Calculated properties

formula; symmetry; case; functional; remark; result
Ca2Cu2ZnO2S2; I4/mmm, tetragonal; under biaxial strain of -3% in the (100) plane; DFT-r2SCAN; -; "lattice constant c 16.57 angstrom; D_calc 4.857 g/cc; mean nearest-neighbour distance 2.221 angstrom; distance from oxygen to the closest atom in its first coordination shell 1.901 angstrom; distance from oxygen to the furthest atom in its first coordination sphere 2.002 angstrom; out-of-plane strain ε⊥ for the (100) orientation 2.182 %"
SnSiSe; P4/nmm; -; PET-OMAD-S (machine-learned potential); without LO-TO splitting; highest-frequency Γ mode without LO–TO splitting 284 cm-1